DFT results

Q: What does r2SCAN give for an O atom (bonded to 3 In and 1 Zn; 3.55 Å from the defect) at an O vacancy holding two H (charge +2; as one H on metal and a hydroxyl; the missing O was bonded to 2 In, 1 Ga and 1 Zn; nearest metals In at 2.1 Å, Zn at 2.2 Å, In at 2.2 Å, Ga at 2.4 Å and Ga at 3.7 Å) in amorphous In-Ga-Zn-O (In:Ga:Zn = 10:1:1) (remark: not checked against measurements; a learned potential made the glass; without the cell's charged background, about 0.2 eV higher per unit of positive charge; with the core hole its sign may differ)?
A: The ΔEB(O 1s, initial state) with respect to the pristine-film O average is 0.35 eV and the initial-state O 1s core-level shift (CLS) from the same atom's binding energy in the pristine structure is 0.12 eV.

Task: estimate the r2SCAN result for an O atom (bonded to 2 In and 2 Ga; 3.70 Å from the defect) at an O vacancy holding one H (charge +1; as H on metal; the missing O was bonded to 3 In and 1 Zn; nearest metals In at 2.1 Å, In at 2.3 Å, Zn at 2.3 Å, In at 2.4 Å and Zn at 3.2 Å) in amorphous In-Ga-Zn-O (In:Ga:Zn = 4:2:3) (remark: not checked against measurements; a learned potential made the glass; without the cell's charged background, about 0.2 eV higher per unit of positive charge; with the core hole its sign may differ).
Answer: ΔEB(O 1s, initial state) with respect to the pristine-film O average 0.95 eV and initial-state O 1s core-level shift (CLS) from the same atom's binding energy in the pristine structure 0.13 eV

Q: What does r2SCAN give for an O atom (bonded to 3 In and 1 Ga; 2.75 Å from the defect) at an O vacancy holding one H (charge +1; as H on metal; the missing O was bonded to 2 In, 1 Ga and 1 Zn; nearest metals Ga at 1.8 Å, In at 2.2 Å, In at 2.6 Å, Zn at 3.6 Å and Zn at 3.7 Å) in reduced-density amorphous InGaZnO4 (ρ = 5.53 g cm⁻³) (remark: not checked against measurements; a learned potential made the glass; includes a lasting rearrangement of the glass; without the cell's charged background, about 0.2 eV higher per unit of positive charge; with the core hole its sign may differ)?
A: The ΔEB(O 1s, initial state) with respect to the pristine-film O average is 0.15 eV and the initial-state O 1s core-level shift (CLS) from the same atom's binding energy in the pristine structure is 0.22 eV.

Q: What does r2SCAN give for an O atom (bonded to 2 In, 1 Ga and 1 Zn; 2.96 Å from the defect) at interstitial H (charge +1; as a hydroxyl; nearest metals Zn at 2.6 Å, Ga at 2.7 Å, Zn at 2.8 Å, Zn at 2.8 Å and In at 2.9 Å) in amorphous In-Ga-Zn-O (In:Ga:Zn = 5:1:6) (remark: not checked against measurements; a learned potential made the glass; without the cell's charged background, about 0.2 eV higher per unit of positive charge; with the core hole its sign may differ)?
A: The ΔEB(O 1s, initial state) with respect to the pristine-film O average is 0.00 eV and the initial-state O 1s core-level shift (CLS) from the same atom's binding energy in the pristine structure is 0.12 eV.

Q: What does r2SCAN give for an O atom (bonded to 2 Ga and 1 Zn; 1.90 Å from the defect) at interstitial H (charge +1; as a hydroxyl; nearest metals Ga at 2.5 Å, Zn at 2.6 Å, Zn at 2.6 Å, Ga at 2.7 Å and In at 2.7 Å) in amorphous In-Ga-Zn oxide (In:Ga:Zn = 1:1:2) (remark: not checked against measurements; a learned potential made the glass; without the cell's charged background, about 0.2 eV higher per unit of positive charge; with the core hole its sign may differ)?
A: The ΔEB(O 1s, initial state) with respect to the pristine-film O average is 0.23 eV and the initial-state O 1s core-level shift (CLS) from the same atom's binding energy in the pristine structure is 0.28 eV.

Q: What does r2SCAN give for an O atom (bonded to 1 In and 2 Ga; 3.30 Å from the defect) at an O vacancy (charge +2; the missing O was bonded to 4 In; nearest metals In at 2.1 Å, In at 2.2 Å, In at 2.5 Å, In at 2.7 Å and Ga at 3.7 Å) in amorphous indium gallium oxide with an atomic In:Ga ratio of 1:1 (remark: not checked against measurements; a learned potential made the glass; without the cell's charged background, about 0.2 eV higher per unit of positive charge; with the core hole its sign may differ)?
A: The ΔEB(O 1s, initial state) with respect to the pristine-film O average is 0.59 eV and the initial-state O 1s core-level shift (CLS) from the same atom's binding energy in the pristine structure is 0.08 eV.

Q: What does r2SCAN give for an O atom (bonded to 4 In; 3.89 Å from the defect) at interstitial H (charge +1; as a hydroxyl; nearest metals In at 2.5 Å, In at 2.5 Å, In at 2.7 Å, In at 2.8 Å and In at 2.9 Å) in amorphous In2O3 (remark: not checked against measurements; a learned potential made the glass; without the cell's charged background, about 0.2 eV higher per unit of positive charge; with the core hole its sign may differ)?
A: The ΔEB(O 1s, initial state) with respect to the pristine-film O average is 0.66 eV and the initial-state O 1s core-level shift (CLS) from the same atom's binding energy in the pristine structure is 0.09 eV.

Q: What does r2SCAN give for an O atom (bonded to 4 Zn; 3.54 Å from the defect) at an O vacancy holding one H (charge +1; as H on metal; the missing O was bonded to 2 In and 2 Zn; nearest metals Zn at 1.9 Å, In at 2.1 Å, In at 2.3 Å, Zn at 2.9 Å and Zn at 3.5 Å) in amorphous indium zinc oxide with an atomic In:Zn ratio of 1:2 (remark: not checked against measurements; a learned potential made the glass; without the cell's charged background, about 0.2 eV higher per unit of positive charge; with the core hole its sign may differ)?
A: The ΔEB(O 1s, initial state) with respect to the pristine-film O average is 0.48 eV and the initial-state O 1s core-level shift (CLS) from the same atom's binding energy in the pristine structure is 0.09 eV.

Q: What does r2SCAN give for an O atom (bonded to 1 Ga and 3 Zn; 3.33 Å from the defect) at an O vacancy holding one H (charge -1; as H on metal; the missing O was bonded to 4 Zn; nearest metals Zn at 1.5 Å, Zn at 1.7 Å, In at 2.1 Å, Zn at 2.7 Å and Zn at 3.3 Å) in amorphous In-Ga-Zn-O (In:Ga:Zn = 1:1:4) (remark: not checked against measurements; a learned potential made the glass; it may ionize in a larger cell; metals trap two of the electrons, and in HSE06 such forms are almost never as stable as charge +1; without the cell's charged background, about 0.2 eV higher per unit of positive charge; with the core hole its sign may differ)?
A: The ΔEB(O 1s, initial state) with respect to the pristine-film O average is -0.30 eV and the initial-state O 1s core-level shift (CLS) from the same atom's binding energy in the pristine structure is -0.17 eV.

Task: estimate the r2SCAN result for an O atom (bonded to 2 In, 1 Ga and 1 Zn; 3.00 Å from the defect) at interstitial H (charge -1; as a hydroxyl; nearest metals In at 2.6 Å, Zn at 2.7 Å, In at 2.7 Å, In at 2.7 Å and In at 2.8 Å) in amorphous In-Ga-Zn oxide (In:Ga:Zn = 2:1:2) (remark: not checked against measurements; a learned potential made the glass; it may ionize in a larger cell; metals trap two of the electrons, and in HSE06 such forms are almost never as stable as charge +1; includes a lasting rearrangement of the glass; without the cell's charged background, about 0.2 eV higher per unit of positive charge; with the core hole its sign may differ).
Answer: ΔEB(O 1s, initial state) with respect to the pristine-film O average -0.10 eV and initial-state O 1s core-level shift (CLS) from the same atom's binding energy in the pristine structure -0.06 eV

Task: estimate the r2SCAN result for an O atom (bonded to 2 In and 2 Zn; 3.33 Å from the defect) at interstitial H (charge +1; as a hydroxyl; nearest metals Zn at 2.5 Å, Zn at 2.5 Å, Zn at 2.5 Å, Zn at 2.6 Å and Zn at 2.7 Å) in amorphous indium zinc oxide with an atomic In:Zn ratio of 1:3 (remark: not checked against measurements; a learned potential made the glass; without the cell's charged background, about 0.2 eV higher per unit of positive charge; with the core hole its sign may differ).
Answer: ΔEB(O 1s, initial state) with respect to the pristine-film O average -0.03 eV and initial-state O 1s core-level shift (CLS) from the same atom's binding energy in the pristine structure -0.01 eV

Task: estimate the r2SCAN result for an O atom (bonded to 1 In and 3 Ga; to 3 Ga without the defect; 2.40 Å from the defect) at an O vacancy holding two H (charge +2; as one H on metal and a hydroxyl; the missing O was bonded to 2 In and 1 Ga; nearest metals Ga at 1.9 Å, In at 2.1 Å, In at 2.2 Å, Ga at 3.2 Å and Ga at 3.2 Å) in amorphous In-Ga-Zn oxide (In:Ga:Zn = 1:3:2) (remark: not checked against measurements; a learned potential made the glass; without the cell's charged background, about 0.2 eV higher per unit of positive charge; with the core hole its sign may differ).
Answer: ΔEB(O 1s, initial state) with respect to the pristine-film O average 0.74 eV and initial-state O 1s core-level shift (CLS) from the same atom's binding energy in the pristine structure 0.64 eV

Q: What does r2SCAN give for an O atom (neighbours Ga at 1.85 Å (which has 4 O), Zn at 1.93 Å (4 O), Zn at 1.99 Å (4 O), Zn at 2.13 Å (4 O)) in amorphous In-Ga-Zn-O (In:Ga:Zn = 1:3:6) (defect-free, melt-quenched sample 4) (remark: not checked against measurements; a learned potential made the glass)?
A: The ΔEB(O 1s, initial state) with respect to the pristine-film O average is 0.23 eV.

Task: estimate the r2SCAN result for an O atom (bonded to 3 In and 1 Zn; 2.86 Å from the defect) at an O vacancy (charge +2; the missing O was bonded to 3 In and 1 Ga; nearest metals Ga at 2.1 Å, In at 2.5 Å, In at 2.5 Å, In at 2.7 Å and In at 3.3 Å) in amorphous In-Ga-Zn-O (In:Ga:Zn = 3:1:1) (remark: not checked against measurements; a learned potential made the glass; without the cell's charged background, about 0.2 eV higher per unit of positive charge; with the core hole its sign may differ).
Answer: ΔEB(O 1s, initial state) with respect to the pristine-film O average 0.32 eV and initial-state O 1s core-level shift (CLS) from the same atom's binding energy in the pristine structure 0.30 eV

Q: What does r2SCAN give for an O atom (bonded to 3 In; 3.95 Å from the defect) at interstitial H (charge -1; as a hydroxyl; nearest metals In at 2.4 Å, In at 2.5 Å, In at 2.6 Å, Ga at 2.8 Å and In at 3.1 Å) in amorphous indium gallium oxide with an atomic In:Ga ratio of 2:1 (remark: not checked against measurements; a learned potential made the glass; the structure isn't a minimum in HSE06; it may ionize in a larger cell; metals trap two of the electrons, and in HSE06 such forms are almost never as stable as charge +1; without the cell's charged background, about 0.2 eV higher per unit of positive charge; with the core hole its sign may differ)?
A: The ΔEB(O 1s, initial state) with respect to the pristine-film O average is -0.60 eV and the initial-state O 1s core-level shift (CLS) from the same atom's binding energy in the pristine structure is -0.03 eV.

Task: estimate the r2SCAN result for an O atom (bonded to 3 Ga; 3.98 Å from the defect) at interstitial H (charge +1; as a hydroxyl; nearest metals Ga at 2.3 Å, Ga at 2.4 Å, Zn at 2.4 Å, Ga at 2.7 Å and Ga at 2.8 Å) in amorphous Ga-Zn oxide (Ga:Zn = 5:1) (remark: not checked against measurements; a learned potential made the glass; without the cell's charged background, about 0.2 eV higher per unit of positive charge; with the core hole its sign may differ).
Answer: ΔEB(O 1s, initial state) with respect to the pristine-film O average 0.09 eV and initial-state O 1s core-level shift (CLS) from the same atom's binding energy in the pristine structure -0.18 eV